formula, symmetry, functional, result
Sn2SO2, No. 8, r2SCAN+rVV10, calculated density 5.276 g/cc; mean nearest-neighbor separation 2.172 Å; lattice parameter along the a axis 14.81 Å; b-axis lattice constant 3.369 Å; c-axis lattice parameter 8.323 Å; lattice parameter β (conventional cell) 114.0 °
Na2CdI4, No. 65, r²SCAN, calculated density 4.273 g/cc; mean nearest-neighbor separation 3.078 Å; lattice parameter along the a axis 9.179 Å; b-axis lattice constant 12.78 Å; c-axis lattice parameter 4.412 Å; average first-shell bond length around the I site 3.141 Å
Na2LiSe3, No. 8, r²SCAN, calculated density 3.144 g/cc; mean nearest-neighbor separation 2.608 Å; lattice parameter along the a axis 8.143 Å; b-axis lattice constant 15.18 Å; c-axis lattice parameter 5.652 Å; lattice parameter β (conventional cell) 118.8 °
ZrTe2Se, No. 11, r2SCAN+D3(BJ), calculated density 6.429 g/cc; mean nearest-neighbor separation 2.738 Å; lattice parameter along the a axis 5.661 Å; b-axis lattice constant 3.897 Å; c-axis lattice parameter 10.11 Å; lattice parameter β (conventional cell) 99.88 °
Cu2HgPbS2Te2, No. 42, r²SCAN, calculated density 6.689 g/cc; mean nearest-neighbor separation 2.464 Å; lattice parameter along the a axis 8.347 Å; b-axis lattice constant 8.477 Å; c-axis lattice parameter 11.99 Å; average nearest-neighbor distance at the 4-coordinate Pb site 2.780 Å
Y2ScAl6, P6/mmm, r²SCAN, calculated density 3.538 g/cc; mean nearest-neighbor separation 2.759 Å; lattice parameter along the a axis 7.825 Å; c-axis lattice parameter 3.404 Å; average nearest-neighbor distance at the 3-coordinate Al site 2.608 Å
AlGa3Se2S2, Pm, HSE06+D3, calculated density 4.017 g/cc; mean nearest-neighbor separation 2.353 Å; lattice parameter along the a axis 6.359 Å; b-axis lattice constant 3.677 Å; c-axis lattice parameter 8.353 Å; lattice parameter β (conventional cell) 104.1 °
BaMgSi3, No. 119, r²SCAN, calculated density 3.633 g/cc; mean nearest-neighbor separation 2.812 Å; lattice parameter along the a axis 4.466 Å; c-axis lattice parameter 11.27 Å; average first-shell bond length around the Si site 2.670 Å